First-principles data

According to r²SCAN+D3(BJ)-ATM, a neutral indium-on-aluminum antisite defect (InAl) in ordered Al0.5In0.5GaO3 in R3 (40 atoms per supercell, pure elements as reference) has a defect formation enthalpy ΔH_f of 4.21 eV. According to GGA-PBE, TaSbNbVO10 in Pm (remark: doubtful: the cell and its end members may not have kept one structure) has a ΔE_mix vs. Pm Ta2NbVO10 and Pm Sb2NbVO10 of 0.979 meV atom⁻¹. According to PBE+D3(BJ), a neutral sulfur-on-tungsten antisite defect (SW) in ordered W0.5Mo0.5S2 in R3m (24-atom simulation cell) (remark: doubtful) has a total magnetization of the cell of 0.375 μB and a largest local magnetic moment (spin contribution) of 0.053 μB. According to optB88-vdW, the (111) surface of delta-TiH2 in Fm-3m (12.8 Å film) has a DOS within ~0.2 eV of E_F of 0.718 states/eV per atom. According to GGA-PBE, ordered Fe2Co3Al0.5Ga0.5 in I4/mmm has a DOS within ~0.4 eV of E_F of 0.530 states/eV per atom, a spin polarisation in the vicinity of the Fermi level of -31.29 %, a largest local magnetic moment (spin contribution) of 2.803 μB and a ΔE_mix vs. P4/mmm Fe2Co3Al and P4/mmm Fe2Co3Ga of 0.190 meV atom⁻¹. At the PET-MAD-S 1.6+D3(BJ) (machine-learned potential) level, an atomically thin sheet of WSSe in R3m (1 ML) shows a cleaving energy of 0.49 J/m². At the PET-OMat-S (machine-learned potential) level, a neutral arsenic vacancy (VAs) (site 2 of 4) in Ga5AlAs4Sb2 in P1 (24 atoms per supercell, pure elements as reference) shows a defect formation enthalpy ΔH_f of 2.41 eV. At the GFN1-xTB (tight binding) level, Sn2GeSi in P-4m2 shows a c44 of 20.28 GPa, a ν_H of 0.377 and an empirically predicted hardness H_V of 2.674 GPa. According to GGA-PBEsol, the (11-20) surface of Ga2Al2PAs3 in R3m (9.8 Å film) has a computed minimum direct band gap of 1.155 eV. At the RPBE level, CoNiSi4 in R-3m shows a DOS within ~0.4 eV of E_F of 0.198 states/eV per atom. According to GGA-PBE, SnPbSi4Ge6 in C2 has an atomic volume of 24.9 Å³ per atom. According to PBE0@PBE, a neutral indium-on-yttrium antisite defect (InY) (site 4 of 4) in ordered Y2In0.5Al0.5N3 in P3m1 (36-atom simulation cell) has a computed largest spacing between adjacent energy levels near the Fermi level of 2.897 eV and a computed E_LUMO − E_HOMO of 2.897 eV. According to SevenNet-0 (machine-learned potential), a neutral Li interstitial in Ba3AlNbO7 in I4mm (24-atom cell, from the pure elements) has a defect formation enthalpy ΔH_f of -0.68 eV. At the GGA-PBE level, CuAu-ordered Ga2SbAs in P-4m2 shows a Debye temperature (elastic) of 275.5 K. According to r²SCAN+rVV10, an atomically thin sheet of ordered MoTe1.5S0.5 in Cm (1 ML) (remark: doubtful) has a conduction band minimum below the vacuum level of 4.25 eV. At the PET-OMAD-S (machine-learned potential) level, ordered Hf0.5Ti0.5Si in Pmn21 shows a formation energy from the elements of -0.87 eV atom⁻¹.